DFT results

[PBEsol+D3] tetragonal NaAgC2(110) (space group P4/mmm), 10.5 Å slab (remark: doubtful: it includes the strain energy of another functional's geometry): surface formation energy = 0.41 J/m^2
[DFT (r2SCAN)] monoclinic PtPd8Zn2(100) (space group C2/m), 6.7 Å slab: surface formation energy = 1.83 J/m^2
[DFT (LDA)] tetragonal UGeTe(100) (space group I4/mmm), 6.1 Å slab (remark: doubtful: it includes the strain energy of another functional's geometry): surface formation energy = 1.40 J/m^2
[TM] monoclinic ordered In2S1.5Se1.5(100) (space group C2), 4.9 Å slab (remark: doubtful: it includes the strain energy of another functional's geometry): surface formation energy = 0.40 J/m^2
[PET-OMAD-S (machine-learned potential)] monoclinic Sn2Zr3Se8(110) (space group C2/m), 20.0 Å slab: surface formation energy = 0.38 J/m^2
[PBEsol+SOC] cubic MnPtCuAl(110) (space group F-43m), 4.2 Å slab: surface formation energy = 1.68 J/m^2
[DFT (PBEsol)] tetragonal VGe2(100) (space group I4/mmm), 4.9 Å slab: surface formation energy = 1.80 J/m^2
[HISS] Mn3Ga4 (space group R-3m), (0001) surface, 19.5 Å film (remark: doubtful: it includes the strain energy of another functional's geometry): surface formation energy = 1.09 J/m^2
[WC] tetragonal Ag5F4Br(100) (space group I4/m), 3.9 Å slab: surface formation energy = 0.49 J/m^2
[DFT (PBEsol)] tetragonal ScNi2Al2(100) (space group P4/nmm), 5.7 Å slab: surface formation energy = 1.82 J/m^2
[r2SCAN+D3(BJ)-ATM+SOC] monoclinic Rb5H3Cl2(100) (space group C2/m), 6.2 Å slab (remark: doubtful: it includes the strain energy of another functional's geometry): surface formation energy = 0.35 J/m^2
[hybrid DFT (HSE06)] Pt4NiAg (space group P4/mmm), (101) surface, 8.0 Å film (remark: doubtful: it includes the strain energy of another functional's geometry): surface formation energy = 1.60 J/m^2
[PET-OMat-S (machine-learned potential)] orthorhombic Nb2Sn3(001) (space group Cmce), 7.1 Å slab: surface formation energy = 1.29 J/m^2
[SevenNet-l3i5 (machine-learned potential)] rhombohedral IrCo2AgAl4(11-20) (space group R-3m), 8.4 Å slab: surface formation energy = 1.38 J/m^2
[hybrid DFT (HSE06)] orthorhombic La5IrGa2(010) (space group Pbam), 12.1 Å slab (remark: doubtful: it includes the strain energy of another functional's geometry): surface formation energy = 0.81 J/m^2
[PET-MAD-S 1.6+D3(BJ) (machine-learned potential)] fluorite-type RaF2(311), 9.5 Å slab: surface formation energy = 0.77 J/m^2